MgCd2ZnS4(11-20) slab (space group R3m, No. 160), 6.0 Å film / SevenNet-l3i5+D3(BJ) (machine-learned potential) / specific surface energy: 0.64 J/m2
AgZn2AlO4 (space group I-42m, No. 121) / r²SCAN / unit-cell parameter a: 4.817 Å / c lattice constant: 8.354 Å
T′-phase lanthanum cuprate / optPBE-vdW (remark: doubtful: the average over energy may be far from the value at the Fermi level itself, and can even change the other way) / electronic density of states near the Fermi level (within about 0.4 eV): 0.266 states/eV per atom
Ti8N4O (space group P-4m2) / r²SCAN / unit-cell parameter a: 4.191 Å / c lattice constant: 8.518 Å
Pt2In3 (space group P-3m1, No. 164), Pt-site Ag (AgPt), 16.7% Ag / LDA / electronic density of states near the Fermi level (within about 0.4 eV): 0.276 states/eV per atom
Fe2Co3Ni2 (space group C2/m) / HSE06 (remark: doubtful: it includes the strain energy of another functional's geometry) / enthalpy of formation: -0.14 eV atom⁻¹
Sr4CaCdPNBi2 (space group P4mm) / r2SCAN0 (remark: doubtful: it includes the strain energy of another functional's geometry) / ΔH_mix relative to Sr4CaCdN2Bi2 (P4/mmm) and Sr4CaCdP2Bi2 (P4/mmm): 21.70 meV per atom
WPt5(010) slab (space group Cmmm, No. 65), 5.9 Å film / HSE06 / work function Φ: 5.03 eV
Rb2WF4Cl2(010) slab (space group C2/m, No. 12), 6.2 Å film / r²SCAN / electron affinity: 2.49 eV
MnCoAl12 (space group Amm2, No. 38), neutral Al-site vacancy (VAl) (next to 10 Al and 1 Co), 28-atom cell / HSE06 / electronic density of states near the Fermi level (within about 0.4 eV): 0.215 states/eV per atom
CeSn (space group P6_3/mmc, No. 194) / PBEsol / electronic density of states near the Fermi level (within about 0.2 eV): 3.667 states/eV per atom / Fermi-surface average of vF: 0.636 10⁵ m/s
Mg5PbNb2Ir8 (space group Fmm2, No. 42), close pair / mBEEF (remark: doubtful: the average over energy may be far from the value at the Fermi level itself, and can even change the other way) / electronic density of states near the Fermi level (within about 0.4 eV): 0.363 states/eV per atom